Calculated properties

SrLuF5 in C2/c
functional: DFT-r2SCAN
average distance d_avg from Lu to the 8 nearest atoms: 2.233 Å

orthorhombic Ta2LuLaN4O2 in Fmm2, #42
functional: DFT-r2SCAN
average distance d_avg from Lu to the 8 nearest atoms: 2.572 Å